CHF$_3$ on hydroxylated h-La$_2$O$_3$(0001) (10.0 OH/nm²), molecular adsorption, coverage 0.83 nm⁻² by rev-vdW-DF2//r2SCAN+rVV10 (remark: not checked against measurements; one of several forms of this termination; the surface is metastable, as it has a lower form) → E$_{ad}$ (negative values indicate attraction to the surface) -0.32 eV
intermediate in the aqueous cleavage of the Sn-O bond of Sn(CH3)(OH)2-OSn(OH)2CH3 (a cluster model of a tin-oxo resist) by HCl, 3 further explicit waters, etchant at 1 mol/L, its parts already together, a path on which the metal first binds the new group; at this point: with the bond whole and a new group other than water on the metal by ωB97M-V/SMD//B3LYP-D4 → Sn-O Wiberg bond order (bond to the leaving group) 0.34, central Sn atomic charge (IAO) 1.73 e, IAO charge on the leaving O -0.87 e, Sn-Cl Wiberg bond order (new bond) 0.57
Al at the Σ9 (221)[1-10] symmetric tilt grain boundary in bcc Mo, one solute atom per 0.89 nm² by RPBE (remark: the same calculation in r2SCAN missed its lab check) → solute binding energy at the most stable site relative to a substitutional site in bulk Mo, negative if bound -0.48 eV
Al$_{0.67}$Sc$_{0.33}$N (wurtzite), Lu content 2.08% of cation sites, zero stress, single Al$_{31}$Sc$_{16}$LuN$_{48}$ SQS, monodomain state by PBEsol (remark: not checked against measurements) → 33 component of the piezoelectric stress tensor e 2.73 C/m², 31 component of the piezoelectric stress tensor e -0.76 C/m², 15 component of the piezoelectric stress tensor e -0.24 C/m², effective e$_{31}$ of a clamped film -2.79 C/m²
amorphous InGaZnO4, Zn atom (bonded to 4 O at 1.89 to 2.01 Å) (the lower in coupling of 2 such), defect-free, quenched sample 6 by LAK on r2SCAN geometries (remark: such values missed their lab check; a learned potential made the glass) → ⁶⁷Zn NMR quadrupolar coupling parameter C_Q -21.8 MHz
amorphous Si$_3$N$_4$ film surface with NH$_2$ and NH site densities of 4.3 and 4.3 nm⁻², respectively, reaction [C2H3O2]* + Hf(OtBu)4 → OtBu* + [C2H3O2]Hf(OtBu)3 (Hf(OtBu)4 = tetrakis(tert-butoxo)hafnium) at a full inhibitor layer of acetic acid (bound by AcOH + NH2* → C2H3O2* + NH3; 4.3 per nm²), 1.16 nm² surface unit cell by optB88-vdW//r2SCAN+rVV10 (remark: not checked against measurements; its edge-sharing tetrahedra may be unusually reactive; one patch of a glass that a learned potential made; the slab has a lower form) → energy of the adsorbed products relative to the separated reactants -0.98 eV, overall reaction energy, separated reactants to separated products -0.05 eV
polar o-phase of ZrO$_2$ (Pca2₁), (001) film, ε$_{biax}$ = -1%, homogeneous ferroelectric switching, layer-swapping path (polar to spacer, spacer to polar) by LDA (remark: not checked against measurements) → polarization switching barrier 40.1 meV per formula unit, c-axis spontaneous polarization, half the polarization change on switching 59.2 μC/cm2
gaseous HOSiH2OSiH2OSiH2OH by ωB97X-D3(BJ) → dipole moment μ 2.41 D
methylated amorphous SiO2 (a model of SiOCH), with 2.8 Si-CH3 and 1.4 OH per nm², reaction C-H* + RuO4 → C-(RuO4·H)* at a full inhibitor layer of HCOOH (bound by HCOOH + OH* → CHO2* + H2O; 1.4 per nm²), 1.45 nm² cell, gas at 10 Pa by transition-state theory on ωB97M-V//r2SCAN+rVV10 (remark: not checked against measurements; its electronic state is in doubt; one patch of a glass that a learned potential made; the slab may have a lower form; with estimated vibrations) → log₁₀ of the net reaction rate per surface site (s⁻¹) at 150 °C, side reactions ignored -9.3, log₁₀ of the net reaction rate per surface site (s⁻¹) at 250 °C, side reactions ignored -7.5, log₁₀ of the net reaction rate per surface site (s⁻¹) at 350 °C, side reactions ignored -6.3
face-centered cubic Ag, substitutional Al impurity (AlAg) by RPBE (remark: the same calculation in PBEsol missed its lab check) → diagonal component of the isotropic elastic dipole tensor, P$_{11}$ = P$_{22}$ = P$_{33}$ (positive for lattice expansion) -1.8 eV
Gd-doped tetragonal (P42/nmc) Hf$_{0.5}$Zr$_{0.5}$O$_2$ with Gd on 12.5% of cation sites and compensating vacancies on 3.12% of O sites, stress-free, Hf$_{14}$Zr$_{14}$Gd$_4$O$_{62}$ SQS supercell, one configuration by r2SCAN+rVV10 (remark: not checked against measurements; the tetragonal cell is distorted, and is tetragonal only on average; nearer to cubic than to tetragonal) → minimum pseudocubic lattice parameter 5.125 Å, intermediate axis length of the pseudocubic unit cell 5.136 Å, longest pseudocubic lattice parameter 5.140 Å
4-cation-layer rutile (P42/mnm) TiO$_2$(110) slab in vacuum, ε$_{xx}$ = ε$_{yy}$ = +2%, clean slab by LDA on r2SCAN+rVV10 geometries (remark: not checked against measurements) → surface formation energy (mean of both faces, relative to the equally strained crystal) 0.76 J/m2, size of the vacuum-level shift from one face to the other 0.00 eV
cubic InP [F$\bar{4}$3m, no. 216], Ga on the In site (GaIn), neutral defects, 1 × 10²⁰ cm⁻³, 300 K, RTA by PBEsol (partly with r2SCAN force constants) + T-matrix and Boltzmann transport (remark: the same calculation in r2SCAN missed its lab check) → phonon frequency at 50% thermal conductivity accumulation 1.3 THz, phonon mean free path (MFP) at which cumulative κ reaches 50% of the total 530 nm
[MoO$_4$]²⁻(aq) + C$_6$H$_6$O(aq) ⇌ [MoO$_3$(C$_6$H$_5$O)(OH)]²⁻(aq), ligand, in any protonation state: phenolate by ωB97M-V/SMD//B3LYP-D4 with no outer waters (remark: not checked against measurements, and ωB97M-V/SMD's mean absolute error on binding constants is 8.1 log units) → log K$_{eq}$ at 25 °C -10.2, Δ$_r$G⦵(25 °C) 58.4 kJ/mol
gaseous LaCp, name: (cyclopentadienyl)lanthanum by PBE0-D3(BJ)//ωB97X-D3(BJ) (remark: not checked against measurements) → anion VDE 0.60 eV
Si0.5Ge0.5(100)-(2×1), with one H on each dimer atom, reaction Si-H* + ZrCl4 → Si-ZrCl3* + HCl (ligand exchange on a hydrogen-ended surface), 1.22 nm² cell by HSE06-D3(BJ)//r2SCAN+rVV10 (remark: not checked against measurements; one random arrangement of the alloy) → barrier height referenced to the adsorbed state 1.56 eV, E$_{TS}$ relative to separated reactants 0.81 eV, reverse activation barrier measured from the adsorbed final state 0.19 eV, max(E$_j$ − E$_i$) over all states i and later states j of the reaction path, including the desorbed state 1.77 eV
bixbyite In$_2$O$_3$, Pd on the In site (PdIn), charge +1, on the In site with 6 O at 2.18 Å, atom: O with 1 Pd at 2.03 Å and 3 In at 2.19 to 2.26 Å, 2.0 Å from the defect by HSE06 ΔSCF on r2SCAN geometries (remark: such values missed their lab check) → O 1s BE shift vs. pristine crystal 0.60 eV
solid Cu(C4H2Cl6N3)2 (C4H2Cl6N3 has SMILES N=C(N=C([NH-])C(Cl)(Cl)Cl)C(Cl)(Cl)Cl), P$\bar{1}$ molecular crystal with 1 formula unit in the primitive unit cell by rev-vdW-DF2 (remark: this method missed its lab check on differences between like compounds) → ΔZPE of sublimation -2.0 kJ/mol
Ru$_2$Al$_3$ [I4/mmm, no. 139], Co on the Ru site (CoRu) by r2SCAN + defect scattering theory (remark: not checked against measurements) → isotropic average of the dilute-limit defect resistivity per at.% 3.38 μΩ cm per at.%, a-axis residual resistivity per atomic percent in the dilute limit 1.50 μΩ cm per at.%, specific residual resistivity along the c axis (dilute limit) 7.15 μΩ cm per at.%
ordered Hf$_{0.5}$Zr$_{0.5}$O$_2$ [Pc, no. 7], Sb on the Hf site (SbHf), polar orthorhombic phase, Hf and Zr in alternate (001) planes, charge -2, spin 1/2, about C1 symmetry, nucleus: O with 2 Zr at 2.00 to 2.23 Å and 1 Hf at 2.11 Å, 2.23 Å from the atom with the most spin by HSE06 (remark: this charge is never the stable one; a lower, rearranged state exists) → isotropic hyperfine parameter a for ¹⁷O -12.1 MHz, ¹⁷O dipolar hyperfine coupling T (A∥ = a$_{iso}$ + 2T) -3.70 MHz, nuclear quadrupole coupling constant of ¹⁷O 1.70 MHz, η$_Q$ 0.49, N↑ − N↓ in the atom's Voronoi cell 0.060 electrons, N$_s$↑ − N$_s$↓ in the atom's PAW sphere 0.001 electrons
trifluoroacetylacetone (enol) adsorbed on bare Ge(100), with buckled dimers (p(2×2)), molecular adsorption, coverage 0.78 nm⁻² by r2SCAN+rVV10 → shortest bond from adsorbate C to surface Ge 2.04 Å, shortest bond from adsorbate O to surface Ge 1.87 Å, largest Δd(C-C) on adsorption 0.128 Å, largest-magnitude change in C-O bond length on adsorption (signed) 0.116 Å, largest-magnitude change in O-H bond length on adsorption (signed) -0.063 Å
Rh self-diffusion along the coincidence interface of Rh(111) with Al-terminated α-Al2O3(0001), matched at 3:1 surface cells, rotated by 30°, Al2O3 strained by -2.2% and -2.2% by RPBE (remark: the same calculation in r2SCAN missed its lab check; an idealized interface; the cell's two interfaces act on each other across the thin layer) → Rh vacancy formation energy 0.90 eV, Rh self-interstitial atom formation energy 2.76 eV
Ru(C$_4$H$_6$)⁺ + C$_6$H$_6$ + 2e⁻ channel in electron ionization of gas-phase Ru(C$_6$H$_6$)(C$_4$H$_6$), ligand: butadiene by B2GP-PLYP-D3(BJ)//ωB97X-D3(BJ) (remark: not checked against measurements) → thermochemical threshold at 0 K 9.88 eV
Σ49 (9-14)[11-2] symmetric tilt grain boundary in fcc Cu by LAK + Landauer transport (remark: the same calculation in r2SCAN missed its lab check) → resistance–area product (RA) 0.157 fΩ m², average electron reflection coefficient 15.3 %, conductance per area from the Landauer formula 0.9721 ×10¹⁵ S/m²